Calculated properties

Calculations on HfIr2B2C [#139] with r2SCAN yield a magnetic moment per atom of 0.00 Bohr magnetons per atom.